We ran PBEsol on PdFeOTe (space group P4/nmm) (at 4.5 GPa) and found that its electronic DOS in a window of about ±0.2 eV centered on the Fermi energy is 0.785 states/eV per atom, its electron spin polarization in an energy window around EF is -39.87 % and its highest spin moment of any atom is 2.629 μ_B.
When GeLaOPd (space group P4/nmm, #129) is calculated with rev-vdW-DF2, the electronic DOS in a window of about ±0.2 eV centered on the Fermi energy is 0.314 states/eV per atom.
We ran v2-sregTM on Mo6OSn2 (space group P-3m1, #164) and found that its electronic DOS in a window of about ±0.2 eV centered on the Fermi energy is 0.646 states/eV per atom.
We ran SCAN on InRu2Ta (space group Fm-3m, #225) and found that its electronic DOS in a window of about ±0.2 eV centered on the Fermi energy is 0.123 states/eV per atom.
When NaSe2F2 (space group C2/m) is calculated with vdW-DF3-opt2, the electronic DOS in a window of about ±0.2 eV centered on the Fermi energy is 0.084 states/eV per atom.
When Al7Ru (space group P4/mmm, #123) is calculated with r²SCAN-L, the electronic DOS in a window of about ±0.2 eV centered on the Fermi energy is 0.403 states/eV per atom.
When Pb3Se4 (space group C2/m, #12) (constrained to the Sn3Se4 lattice) is calculated with AM05, the electronic DOS in a window of about ±0.2 eV centered on the Fermi energy is 0.459 states/eV per atom.
When Co2Si (space group P-62m, #189) is calculated with PBEsol, the electronic DOS in a window of about ±0.2 eV centered on the Fermi energy is 0.896 states/eV per atom, the electron spin polarization in an energy window around EF is -47.69 % and the highest spin moment of any atom is 1.074 μ_B.